1. Se2 Ta1 (R3̄m): rVV10 DOS near EF (about ±0.2 eV) 0.579 states/eV per atom, average Fermi velocity 4.681 10⁵ m/s
2. Cd2 Mg1 Se6 Zn3 (Cm), neutral Zn vacancy (V_Zn) (site 3 of 3), 36-atom supercell: DFT (r2SCAN) average outward movement of the atoms coordinating the defect site 0.005 Å, largest displacement of a host atom 0.143 Å